formula	case	method	remark	result
Zr diffusion along the Σ5(210)[001] STGB in fcc Cu	-	RPBE	the same calculation in r2SCAN missed its lab check	activation energy including any defect formation (along [001]) 1.43 eV; activation energy including any defect formation (along [1-20]) 1.70 eV
Cl diffusion along the Σ3 (112)[1-10] symmetric tilt grain boundary in fcc Ir	-	r2SCAN meta-GGA	this method missed its lab check	activation energy including any defect formation (along [1-10]) 2.72 eV; activation energy including any defect formation (along [11-1]) 2.83 eV; activation energy in the easiest direction minus the bulk's -0.47 eV; activation energy in the easiest direction minus the bulk's, plus the segregation energy -1.99 eV
S diffusion along the Σ9 (114)[1-10] symmetric tilt grain boundary in fcc Rh	-	RPBE	the same calculation in r2SCAN missed its lab check	activation energy including any defect formation (along [1-10]) 0.92 eV; activation energy including any defect formation (along [22-1]) 2.01 eV; activation energy in the easiest direction minus the bulk's -1.15 eV; activation energy in the easiest direction minus the bulk's, plus the segregation energy -2.02 eV
S diffusion along the Σ9 (114)[1-10] symmetric tilt grain boundary in bcc Mo	-	DFT (PBEsol)	the same calculation in r2SCAN missed its lab check; may depend on the cell's width	activation energy including any defect formation (along [22-1]) 3.06 eV; activation energy in the easiest direction minus the bulk's -1.83 eV; activation energy in the easiest direction minus the bulk's, plus the segregation energy -4.38 eV
N transport along the (10-13)/[1-210] symmetric tilt grain boundary in hexagonal close-packed Ru	-	RPBE	the same calculation in r2SCAN missed its lab check	activation energy including any defect formation (along [1-210]) 1.24 eV; activation energy including any defect formation (along [30-3-2]) 2.04 eV; activation energy in the easiest direction minus the bulk's 0.36 eV; activation energy in the easiest direction minus the bulk's, plus the segregation energy -0.89 eV
W diffusion along the coincidence interface of Rh(111) with Al-terminated α-Al2O3(0001)	matched at 3:1 surface cells, rotated by 30°, Al2O3 strained by -2.2% and -2.2%	DFT (PBEsol)	the same calculation in r2SCAN missed its lab check; an idealized interface; the cell's two interfaces act on each other across the thin layer	activation energy including any defect formation (along [-101]) 3.32 eV; activation energy including any defect formation (along [1-21]) 3.32 eV; activation energy in the easiest direction minus the bulk's -1.11 eV; activation energy in the easiest direction minus the bulk's, plus the segregation energy -1.44 eV
diffusion of N in bulk bcc W	-	r2SCAN meta-GGA	this method missed its lab check	activation energy including any defect formation 0.82 eV
Ti diffusion along the coincidence interface of Rh(111) with Ta-terminated WC-type TaN(0001)	matched at 16:13 surface cells, rotated by 13.9°, TaN strained by 1.5% and 1.5%	r2SCAN meta-GGA	this method missed its lab check; an idealized interface	activation energy including any defect formation (along [-101]) 3.07 eV; activation energy including any defect formation (along [1-21]) 3.07 eV; activation energy in the easiest direction minus the bulk's -0.66 eV; activation energy in the easiest direction minus the bulk's, plus the segregation energy -0.47 eV
interfacial diffusion of Zn at the Cu(111)/α-quartz SiO2(0001) coincidence interface with O termination	matched at 4:1 surface cells, rotated by 0°, SiO2 strained by 2.8% and 2.8%	r2SCAN meta-GGA	this method missed its lab check; an idealized interface; may depend on the cell's width	activation energy including any defect formation (along [-101]) 1.11 eV; activation energy including any defect formation (along [1-21]) 1.11 eV; activation energy in the easiest direction minus the bulk's -0.80 eV; activation energy in the easiest direction minus the bulk's, plus the segregation energy -1.21 eV
Ti diffusion along the Σ11 (113)[1-10] symmetric tilt grain boundary in fcc Al	-	DFT (PBEsol)	the same calculation in r2SCAN missed its lab check	activation energy including any defect formation (along [1-10]) 1.74 eV; activation energy including any defect formation (along [33-2]) 2.27 eV
S diffusion along the coincidence interface of Ir(111) with N-terminated wurtzite AlN(000-1)	matched at 4:3 surface cells, rotated by 30°, AlN strained by 1% and 1%	r2SCAN meta-GGA	this method missed its lab check; an idealized interface	activation energy including any defect formation (along [-101]) 1.42 eV; activation energy including any defect formation (along [1-21]) 1.42 eV; activation energy in the easiest direction minus the bulk's -1.30 eV; activation energy in the easiest direction minus the bulk's, plus the segregation energy -3.73 eV
Pd diffusion along the coincidence interface of Cu(111) with Ti-terminated TiN(111)	matched at 4:3 surface cells, rotated by 30°, TiN strained by -2.4% and -2.4%	RPBE	the same calculation in r2SCAN missed its lab check; an idealized interface	activation energy including any defect formation (along [-101]) 1.41 eV; activation energy including any defect formation (along [1-21]) 1.41 eV
Ta interface diffusion at the Ru(0001) ∥ TiN(111) CSL interface (N termination)	matched at 16:13 surface cells, rotated by 13.9°, TiN strained by 0.3% and 0.3%	DFT (PBEsol)	the same calculation in r2SCAN missed its lab check; an idealized interface	activation energy including any defect formation (along [2-1-10]) 4.00 eV; activation energy including any defect formation (along [01-10]) 4.00 eV; activation energy in the easiest direction minus the bulk's -1.36 eV; activation energy in the easiest direction minus the bulk's, plus the segregation energy -3.34 eV
interfacial diffusion of Sn at the Rh(111)/α-quartz SiO2(0001) coincidence interface with O termination	matched at 13:4 surface cells, rotated by 13.9°, SiO2 strained by -1.5% and -1.5%	DFT (PBEsol)	the same calculation in r2SCAN missed its lab check; an idealized interface	activation energy including any defect formation (along [-101]) 2.73 eV; activation energy including any defect formation (along [1-21]) 2.73 eV
Bi diffusion along the Cu(111)/N-terminated WC-type TaN(0001) coincidence interface	matched at 4:3 surface cells, rotated by 30°, TaN strained by -0.6% and -0.6%	RPBE	the same calculation in r2SCAN missed its lab check; an idealized interface	activation energy including any defect formation (along [-101]) 1.14 eV; activation energy including any defect formation (along [1-21]) 1.14 eV; activation energy in the easiest direction minus the bulk's -0.12 eV; activation energy in the easiest direction minus the bulk's, plus the segregation energy -0.42 eV
Ti diffusion along the coincidence interface of Cu(111) with two sheets of graphene	matched at 12:13 surface cells, rotated by 16.1°, graphene strained by -1.5% and -1.5%	RPBE+D4	the same calculation in r2SCAN missed its lab check; an idealized interface; its electronic state is unsure; its dispersion energy is unsure	activation energy including any defect formation (along [-101]) 1.54 eV; activation energy including any defect formation (along [1-21]) 1.54 eV; activation energy in the easiest direction minus the bulk's -0.86 eV; activation energy in the easiest direction minus the bulk's, plus the segregation energy -1.05 eV
Al diffusion along the coincidence interface of Mo(110) with Ti-terminated TiN(111)	matched at 14:13 surface cells, rotated by 0.8°, TiN strained by 0.2% and -2.7%	RPBE	the same calculation in r2SCAN missed its lab check; an idealized interface	activation energy including any defect formation (along [-111]) 3.71 eV; activation energy including any defect formation (along [1-12]) 3.71 eV
F diffusion along the coincidence interface of Rh(111) with two sheets of graphene	matched at 13:16 surface cells, rotated by 13.9°, graphene strained by -1.6% and -1.6%	RPBE+D4	the same calculation in r2SCAN missed its lab check; an idealized interface; its electronic state is unsure; its dispersion energy is unsure	activation energy including any defect formation (along [-101]) 0.45 eV; activation energy including any defect formation (along [1-21]) 0.45 eV; activation energy in the easiest direction minus the bulk's -2.14 eV; activation energy in the easiest direction minus the bulk's, plus the segregation energy -5.57 eV
Pd diffusion along the coincidence interface of Cu(111) with Si-terminated 3C-SiC(111)	matched at 13:9 surface cells, rotated by 13.9°, SiC strained by -1.4% and -1.4%	r2SCAN meta-GGA	this method missed its lab check; an idealized interface	activation energy including any defect formation (along [-101]) 1.82 eV; activation energy including any defect formation (along [1-21]) 1.82 eV; activation energy in the easiest direction minus the bulk's -0.25 eV; activation energy in the easiest direction minus the bulk's, plus the segregation energy -0.51 eV
interfacial diffusion of P at the Ir(111)/α-quartz SiO2(0001) coincidence interface with O termination	matched at 13:4 surface cells, rotated by 13.9°, SiO2 strained by -0.4% and -0.4%	RPBE	the same calculation in r2SCAN missed its lab check; an idealized interface; metastable, as the host can rebuild around the defect	activation energy including any defect formation (along [-101]) 1.57 eV; activation energy including any defect formation (along [1-21]) 1.57 eV; activation energy in the easiest direction minus the bulk's -0.48 eV; activation energy in the easiest direction minus the bulk's, plus the segregation energy -3.89 eV
phosphorus interfacial diffusion at the coincidence-lattice interface of Rh(111) against Si3N4(0001) in its β phase	matched at 25:3 surface cells, rotated by 30°, Si3N4 strained by 2% and 2%	r2SCAN meta-GGA	this method missed its lab check; an idealized interface	activation energy including any defect formation (along [-101]) 2.06 eV; activation energy including any defect formation (along [1-21]) 2.06 eV; activation energy in the easiest direction minus the bulk's -0.01 eV; activation energy in the easiest direction minus the bulk's, plus the segregation energy -1.89 eV
O diffusion along the coincidence interface of Cu(111) with Al-terminated wurtzite AlN(0001)	matched at 13:9 surface cells, rotated by 13.9°, AlN strained by -2.2% and -2.2%	r2SCAN meta-GGA	this method missed its lab check; an idealized interface	activation energy including any defect formation (along [-101]) 0.73 eV; activation energy including any defect formation (along [1-21]) 0.73 eV; activation energy in the easiest direction minus the bulk's 0.13 eV; activation energy in the easiest direction minus the bulk's, plus the segregation energy -2.60 eV